Simulation summary

crystal	symmetry	theory	static dielectric constant
Mg6ZnO7	R-3m	GGA-PBEsol	11.6